DFT results

Ag3CrO4F in P-43m by hybrid DFT (HSE06) → calculated bandgap energy 2.47 eV